Computed values

Within SevenNet-l3i5 (machine-learned potential), ordered CsAuI2.5Br0.5 [Fmm2] is found to have an average volume per atom of 43 Å^3/atom.
Within DFT-PBEsol, the (010) surface of BiAgS [Pnma] (slab thickness = 4.4 Å) is found to have a computed direct band gap of 0.601 eV.
Within DFT-PBEsol, GST-225 [Cm] is found to have a shortest nearest-neighbor distance of 2.742 Å.
Within DFT-r2SCAN, NbTaScYO8 [P2] is found to have an avg. distance from Ta to its 6 NNs of 2.009 Å and an avg. distance from Nb to its 6 NNs of 2.010 Å.
Within PBE+D3(BJ), a neutral tin vacancy defect (Vac_Sn) in stannite-type SnHgCu2S4 (32-atom supercell) (remark: doubtful: the moment doesn't fit the electron count, so bands are partly filled on this k-mesh) is found to have a total spin moment ms of the cell of 0.882 μB and a largest local magnetic moment (spin contribution) of 0.066 μB.
Within DFT-PBE, the (100) surface of ordered Cd0.2Hg0.8Te [I-4m2] (slab thickness = 7.1 Å) is found to have a valence band maximum below the vacuum level of 5.0 eV.
An oxygen dopant on a nitrogen site (O_N) (site 2 of 2) in β-silicon nitride (1/16 substitution) was studied in PBE+D3(BJ), where its computed maximum gap around the Fermi energy equals 3.623 eV and its computed energy separation between the highest filled and lowest empty states equals 0.000 eV. Experiment gives undoped Si3N4 (amorphous) a band gap of 5.0 eV (stoichiometric).
Zr5TiN6 [Pmmm] was studied in DFT-r2SCAN, where its cell parameter a equals 3.210 Å, its b-axis length equals 4.541 Å and its cell length c equals 9.629 Å.
The (11-20) surface of Mg2AsI [P3m1] (slab thickness = 8.2 Å) was studied in DFT (LDA), where its computed energy band gap equals 1.1 eV.
A neutral H interstitial in beta-MoB2 [R-3m] (24-atom cell, Mo-rich) was studied in SevenNet-l3i5 (machine-learned potential), where its defect formation energy equals 1.4 eV.
A neutral vanadium vacancy defect (Va_V) in a sheet of vanadium disulfide (36-site supercell, μ_V at the V-rich limit) was studied in DFT-PBEsol, where its defect formation energy equals 4.9 eV.
Bi2HgSrBa [Ima2] was studied in MACE-MPA-0 (machine-learned potential), where its G_VRH equals 9.52 GPa, its VRH Young's modulus equals 25.31 GPa, its highest Γ-point phonon frequency of the simulation cell equals 116.0 cm-1, its mixing energy relative to Ba2HgBi2 and Sr2HgBi2 in the Ibam structure equals 8.831 meV atom⁻¹, its polycrystalline Poisson's ratio ν (Hill average) equals 0.330 and its isotropic aggregate VP equals 2.285 km s⁻¹.
SnTiSi2O8 [P3m1] was studied in rigid-ion Morse (force field), where its average volume per atom equals 21 Å^3/atom.
Sb substituting for Te in PdPtSTe [Pmm2] (25% Sb) was studied in revTPSS, where its D(E) averaged from about 0.4 eV below to about 0.4 eV above EF equals 0.332 states/eV per atom.
Within HSE06@PBE, the (001) surface of perovskite BaZrS3 [Pnma] (3.5 Å film) is found to have a valence band maximum below the vacuum level of 5.3 eV.
The (001) surface of galena (lead sulphide) [Fm-3m] (slab thickness = 14.7 Å) was studied in DFT-PBEsol, where its conduction band minimum below the vacuum level equals 3.7 eV. When PbS (Fm-3m) is measured, the electron affinity is 4.6 eV (300 K).
Within DFT (LDA), alpha-quartz germanium oxide is found to have a cell parameter a of 4.889 Å and a cell length c of 5.626 Å. As measured, it has a = 4.987, c = 5.652 Å (α-quartz type, 299 K).
The (110) surface of LaNi2SiGe [I4mm] (6.2 Å film) was studied in DFT-r2SCAN, where its electron work function equals 3.8 eV.
Within DFT-PBEsol, AlZrB4 [Pmmm] ((001) biaxial strain ε = +1% (a {10-10} plane of the underlying hexagonal structure)) is found to have a D(E) averaged from about 0.4 eV below to about 0.4 eV above EF of 0.178 states/eV per atom.
AgNi7 [Fm-3m] was studied in EAM (force field), where its G_VRH equals 63.90 GPa, its VRH Young's modulus equals 166.9 GPa, its C11 equals 192.2 GPa, its C12 equals 119.1 GPa, its C44 equals 92.87 GPa and its polycrystalline Poisson's ratio ν (Hill average) equals 0.306.
The (100) surface of trirutile Bi2MgO6 (slab thickness = 9.7 Å) was studied in DFT-r2SCAN, where its conduction band minimum below the vacuum level equals 7.2 eV.
A neutral interstitial hydrogen atom (H_i) in ordered Sn0.1875Si0.1875Ge0.625 [Imm2] (32-atom supercell) was studied in optB88-vdW, where its computed energy separation between the highest filled and lowest empty states equals 0.000 eV.
N substituting for O (site 3 of 4) in LaScSi2O7 [C2] (4.76% N) was studied in DFT-r2SCAN, where its cell parameter a equals 6.939 Å, its b-axis length equals 8.854 Å, its cell length c equals 4.691 Å, its average distance from the dopant atom to the nearest neighboring atom equals 1.707 Å and its volume change per atom equals 0.922 %.
titanium mononitride was studied in DFT-PBEsol (remark: doubtful: it includes the strain energy of another functional's geometry), where its ΔEf equals -2.0 eV/atom. As measured, TiN (Fm-3m) has a formation enthalpy of -80.5 kcal/mol (face-centred cubic).
Within DFT (LDA), a slab model of the (110) surface of PbCdPt (~9 Å thick) is found to have a D(E) averaged from about 0.2 eV below to about 0.2 eV above EF of 0.470 states/eV per atom.
The (11-20) surface of sodium niobium oxide [R3c] (slab thickness = 5.4 Å) was studied in DFT-PBE, where its valence band maximum below the vacuum level equals 5.6 eV.
The (110) surface of rock-salt hafnium mononitride (slab thickness = 12.7 Å) was studied in DFT-PBEsol, where its electron work function equals 3.7 eV. In the lab, HfN (Fm-3m) shows a work function of 3.7 eV.
A bismuth dopant on a germanium site (Bi_Ge) (site 1 of 2) in SnGe2Sb2Te6 [Cm] (1/6 substitution) was studied in DFT-r2SCAN (remark: doubtful), where its D(E) averaged from about 0.4 eV below to about 0.4 eV above EF equals 0.228 states/eV per atom.
Within PET-OMAD-S (machine-learned potential), a boron dopant on a carbon site (B_C) (next to 4 V and 2 Zr) in VZrC2 [P4/mmm] (1/16 substitution) is found to have a substitutional energy of 0.1 eV.
The (11-20) surface of BeCdSeTe [P3m1] (slab thickness = 10.4 Å) was studied in DFT-PBE, where its mean nearest-neighbour (NN) spacing equals 2.367 Å, its vertical distance between the film's topmost and bottommost nuclei equals 8.873 Å and its shortest nearest-neighbor distance equals 2.139 Å.
The (100) surface of C49 TiSi2 [Cmcm] (5.3 Å film) was studied in DFT (LDA), where its D(E) averaged from about 0.2 eV below to about 0.2 eV above EF equals 0.875 states/eV per atom.
Within HSE06@PBE, the (010) surface of Ge2N2O [Cmc2_1] (slab thickness = 8.8 Å) is found to have a valence band maximum below the vacuum level of 7.5 eV.